Calculated properties

## magnesia (MgO), Re-for-Mg substitution (ReMg), net charge: +2, number of unpaired electrons: 3
PBEsol results
radial distance R of the 6 nearest O atoms from Re: 2.05 angstrom
radial force constant k_r between Re and each of its 6 nearest O neighbours: 10.0 eV/Å²